DFT results

CsKMg2BiSb in Aem2 by evGW0@PBEsol → calculated minimum direct energy gap 1.082 eV
AgGaSe2 in Aem2, no. 39 by B3LYP (remark: doubtful: it includes the strain energy of another functional's geometry) → ΔE vs. I-42d order 46.66 meV per atom
AgMnSe2 in R3m, no. 160 by BLYP → electronic density of states near the Fermi level (within about 0.2 eV) 0.497 states/eV per atom, mean Fermi speed 3.129 10⁵ m/s, spin polarisation near the Fermi level 40.10 %, maximum local spin moment 3.805 μB
BaCdTiSe4 in P21/m, +2% biaxial strain in the (100) plane by PBEsol → reciprocal of the direction-averaged inverse hole effective mass 0.940 m₀, strain energy 2.477 meV per atom, mean in-plane stress σ∥ (positive = tensile) 0.721 GPa